BLYP run on Co2ZnSn4 (R-3m), (10-11) surface, 7.2 Å film finished: electronic DOS in a window of about ±0.2 eV centered on the Fermi energy = 0.723 states/eV per atom
r²SCAN run on cubic Ir2Yb (#227) finished: calculated density = 17.76 g/cc
SevenNet-0 (machine-learned potential) run on orthorhombic Ga5In3P8 (#42), zinc at the gallium position (site 1 of 4), 1 in 10 finished: ΔE_sub = 0.36 eV
r²SCAN run on monoclinic AuV (#11) (remark: without LO-TO splitting) finished: top zone-centre optical mode = 272 cm-1
HSE06+D3(BJ) run on AgC4N3 (Ima2), Pt substituting for Ag, 1 in 6 finished: computed E_gap (HOMO-LUMO) = 1.975 eV, net spin magnetic moment per cell = 1 μ_B, maximum local spin moment = 0.409 μ_B
HSE06 run on cubic PtSbAs (#198), neutral platinum-on-arsenic antisite, 48-atom cell, from the pure elements (remark: doubtful: it includes the strain energy of another functional's geometry) finished: E_form = 1.95 eV
HSEsol run on PdBaGe3, (100) surface slab, about 9 Å thick, with Ni for the outermost Pd finished: vacuum work function = 3.75 eV
MACE-MPA-0 (machine-learned potential) run on monoclinic Ir2CoMn3Si6 (#12) finished: ΔHf = -0.42 eV per atom
PBEsol run on MgGaAs (C2), (100) surface, 11.1 Å film finished: surface formation energy = 0.54 J m⁻²
r²SCAN run on monoclinic Ga2Zn2YSr (#12), tantalum at the strontium position, 1 in 4 finished: ΔE_sub = 3.35 eV
PBEsol run on cubic Pt12W (#204) finished: bulk modulus K = 265 GPa
MACE-MPA-0 (machine-learned potential) run on BaCuO2 (P3121) finished: lowest optical-branch frequency at the BZ center (negative for an imaginary mode) = 77.11 cm-1
r²SCAN+SOC run on trigonal Sn2Zn2CaBa (#164), neutral barium vacancy, 24-atom cell (remark: doubtful) finished: electronic DOS in a window of about ±0.4 eV centered on the Fermi energy = 0.388 states/eV per atom
r²SCAN run on orthorhombic AuLaSTe (#57), neutral gold vacancy, 32-atom cell, from the pure elements finished: E_form = 0.53 eV
MACE-MPA-0 (machine-learned potential) run on hexagonal NiLaSb (#194), (11-20) surface plane, 4.4 Å film finished: surface formation energy = 0.94 J m⁻²
r²SCAN run on orthorhombic IrY3 (#62), (010) surface plane, 13.8 Å film finished: mean nearest-neighbour distance = 2.801 Å, distance between the top and bottom atomic planes of the slab = 12.42 Å, min. internuclear distance = 2.737 Å